{"formula": "monoclinic ZrO₂", "case": "N interstitial (Nᵢ), charge +3, C1 symmetry, local vibrational mode: the highest of 3, mainly a stretch of O-N", "xc": "HSE06 at r2SCAN's lattice", "remark": "its lab check passed, but had no case like this", "harmonic frequency ω [cm-1]": 1412}
{"formula": "α-cristobalite SiO₂(101) at a coverage of 4.9 NH₂ nm⁻²", "case": "band of the symmetric N-H stretch of weakly hydrogen-bonded NH2 bonded to Si (the lower in wavenumber of 2 such; 4 modes per cell) at the reacting site before the step N-H* + HfCl4 → N-HfCl3* + HCl, lateral cell size 1.6 nm²", "xc": "DFT-PBEsol", "remark": "such values missed their lab check in r2SCAN+rVV10; one of several forms of this termination", "intensity-weighted average harmonic wavenumber [cm-1]": 3250}
{"formula": "InGaZnO4", "sg": "P2/m", "case": "N on O's site next to Si on Ga's site, Ga and Zn ordered in rows, charge +2, C1 symmetry, local vibrational mode: the highest of 3, shared by the defect's N and Si", "xc": "PBEsol at r2SCAN's lattice", "remark": "its lab check passed, but had no case like this", "harmonic frequency ω [cm-1]": 892}
{"formula": "hydroxylated monoclinic HfO2(-111), with 2.3 terminal OH and 2.3 bridging OH per nm²", "case": "band of the bend of OH bonded to two Hf (the 3rd highest in wavenumber of 4 such; one mode per cell) at the reacting site before the step (O)2HfCl2* + H2O → (O)2HfCl(OH)* + HCl (earlier: HfCl4 binds at O-H and loses Cl as HCl, then the grafted group loses Cl as HCl to another O-H), 1.3 nm² cell", "xc": "DFT-PBEsol", "remark": "such values missed their lab check in r2SCAN+rVV10", "harmonic frequency ω [cm-1]": 978}
{"formula": "diamond cubic Si", "sg": "Fd-3m", "case": "interstitial N next to interstitial O, charge -1, Cs symmetry, local vibrational mode: the 3rd highest of 5, mainly a stretch of Si-N", "xc": "RPBE at r2SCAN's lattice", "harmonic frequency calculated in the 64-atom host supercell with one k-point [cm-1]": 762}
{"formula": "hydroxylated MgO(111), with 13.1 bridging OH per nm²", "case": "gain peak (mostly the antisymmetric deformation of CH3 bonded to Si) in the infrared difference spectrum (after less before, reacting groups only, field normal to the surface, 20 cm-1 line width) of the step O-H* + SiMe3(NMe2) → O-SiMe3* + HNMe2, 0.9 nm² cell", "xc": "r2SCAN+rVV10", "remark": "such values missed their lab check in r2SCAN+rVV10; the product may have lower forms", "harmonic frequency ω [cm-1]": 1485}
{"formula": "GaN", "case": "Ge-Li pair (GeGa–LiGa), charge -1, Cs symmetry, local vibrational mode: the highest of 8, mostly of atoms other than the defect's Li", "xc": "RPBE at r2SCAN's lattice", "remark": "may lie within the host's longitudinal optical band", "harmonic frequency ω [cm-1]": 757}
{"formula": "sinoite (Si₂N₂O)", "case": "N-H pair (N_O–Hᵢ), charge 0, Cs symmetry, local vibrational mode: the highest of 2, mainly a stretch of N-H", "xc": "PBEsol at r2SCAN's lattice", "harmonic frequency ω [cm-1]": 3419}
{"formula": "β-Ga₂O₃", "sg": "No. 12", "case": "Sn-H pair (Sn_Ga–Hᵢ), charge 0, at a 6-fold site of Ga, Cs symmetry, local vibrational mode: the highest of 3, an asymmetric Ga-H-Ga stretch", "xc": "HSE06 at r2SCAN's lattice", "harmonic frequency ω [cm-1]": 1645}
{"formula": "(0001) face of beta-Si₃N₄ carrying 6.0 NH₂ sites and 6.0 NH sites per nm²", "case": "band of the antisymmetric N-H stretch of weakly hydrogen-bonded NH2 bonded to Si (4 modes per cell) at the reacting site after the step N-H* + MoF6 → N-MoF5* + HF, lateral cell size 1.5 nm²", "xc": "r2SCAN+rVV10", "remark": "such values missed their lab check in r2SCAN+rVV10; the product may have lower forms", "intensity-weighted average harmonic wavenumber [cm-1]": 3612, "harmonic freq. (deuterated, H → D) [cm-1]": 2662}
{"formula": "zincblende Si₀.₅Ge₀.₅", "sg": "No. 216", "case": "Si interstitial (Siᵢ), an ordered alloy, charge 0, C1 symmetry, local vibrational mode: the 2nd highest of 4", "xc": "HSE06 at r2SCAN's lattice", "harmonic frequency calculated in the 64-atom host supercell with one k-point [cm-1]": 454}
{"formula": "α-Al₂O₃", "case": "La-O pair (La_Al–Oᵢ), charge +1, C1 symmetry, local vibrational mode: the only one, mainly a stretch of O-O", "xc": "PBEsol at r2SCAN's lattice", "remark": "its lab check passed, but had no case like this", "harmonic frequency ω [cm-1]": 1094}
{"formula": "bare AlN(10-10)", "case": "band of the rock of CH3 bonded to Al and Si (mixed with the rock of CH3 bonded to Si; skeletal bend at Al bonded to four N; one mode per cell) at the reacting site after the step SiMe3(NMe2) → SiMe3* + NMe2*, 0.9 nm² cell", "xc": "rev-vdW-DF2", "remark": "the product may have lower forms", "harmonic frequency ω [cm-1]": 644}
{"formula": "AlAs", "case": "O-H pair (O_As–Hᵢ), charge 0, Cs symmetry, local vibrational mode: the 3rd highest of 10 found about its light atoms, a bend or wag of H across its bonds to Al and Al", "xc": "HSE06 at r2SCAN's lattice", "remark": "further local modes may be missing", "harmonic frequency calculated in the 64-atom host supercell with one k-point [cm-1]": 649}
{"formula": "gaseous SnOCl", "case": "name: chlorooxotin", "xc": "ωB97X-D3(BJ)", "ω_1 (harmonic, 3 modes in ascending order) [cm-1]": 132, "ω_2 (harmonic, 3 modes in ascending order) [cm-1]": 367, "ω_3 (harmonic, 3 modes in ascending order) [cm-1]": 580}
{"formula": "OH/H-terminated Ge(100)-(2×1) (one of each per dimer, all OH on the same side of the dimer row)", "case": "band of the bend of OH bonded to Ge (mixed with the rock of CH3 bonded to N; one mode per cell) at the reacting site after the step O-H* + Hf(NMe2)4 → O-Hf(NMe2)3* + HNMe2, lateral cell size 1.3 nm²", "xc": "rev-vdW-DF2", "remark": "the product may have lower forms", "harmonic frequency ω [cm-1]": 1067}
{"formula": "ZnO", "case": "Al-N pair (AlZn–NO), charge 0, Cs symmetry, local vibrational mode: the highest of 9, shared by the defect's Al and N", "xc": "PBEsol at r2SCAN's lattice", "remark": "its lab check passed, but had no case like this", "harmonic frequency ω [cm-1]": 776}
{"formula": "gaseous TaO2Br", "case": "name: bromodioxotantalum", "xc": "ωB97X-D3(BJ)", "ω_1 (harmonic, 6 modes in ascending order) [cm-1]": 129, "ω_2 (harmonic, 6 modes in ascending order) [cm-1]": 155, "ω_3 (harmonic, 6 modes in ascending order) [cm-1]": 266, "ω_4 (harmonic, 6 modes in ascending order) [cm-1]": 353, "ω_5 (harmonic, 6 modes in ascending order) [cm-1]": 969, "ω_6 (harmonic, 6 modes in ascending order) [cm-1]": 1033}
{"formula": "H/4H-SiC(0001) (1 ML, Si on-top sites)", "case": "band of the Si-H stretch of SiH bonded to three C (4 modes per cell) at the reacting site after the step Si-H* + MoO2Cl2 → Si-MoO2Cl* + HCl, lateral cell size 1.0 nm²", "xc": "r2SCAN+rVV10", "remark": "the product may have lower forms", "intensity-weighted average harmonic wavenumber [cm-1]": 2221, "anharmonicity-corrected wavenumber (Morse model) [cm-1]": 2146, "harmonic freq. (deuterated, H → D) [cm-1]": 1597}
{"formula": "bare Ru(0001) surface", "case": "band of the rock of CH2 bonded to C and S (mixed with the rock of CH3 bonded to C; one mode per cell) at the reacting site after the step EtSH → SEt* + H* (EtSH dissociates at a bond to H), lateral cell size 1.0 nm²", "xc": "rev-vdW-DF2", "remark": "such values missed their lab check in r2SCAN+rVV10; the product may have lower forms", "harmonic frequency ω [cm-1]": 739}
{"formula": "diamond (111) face with all top-layer carbon atoms singly terminated by hydrogen", "case": "gain peak (mostly the antisymmetric C-H stretch of CH3 bonded to Si) in the infrared difference spectrum (after less before, reacting groups only, field normal to the surface, 20 cm-1 line width) of the step C-H* + SiMe3(NMe2) → C-SiMe3* + HNMe2, lateral cell size 0.9 nm²", "xc": "r2SCAN+rVV10", "remark": "the product may have lower forms", "harmonic frequency ω [cm-1]": 3079}
{"formula": "gaseous FeCl3⁻", "case": "quintet, anion of: iron trichloride", "xc": "ωB97X-D3(BJ)", "ω_1 (harmonic, 6 modes in ascending order) [cm-1]": 92, "ω_2 (harmonic, 6 modes in ascending order) [cm-1]": 94, "ω_3 (harmonic, 6 modes in ascending order) [cm-1]": 119, "ω_4 (harmonic, 6 modes in ascending order) [cm-1]": 293, "ω_5 (harmonic, 6 modes in ascending order) [cm-1]": 371, "ω_6 (harmonic, 6 modes in ascending order) [cm-1]": 371}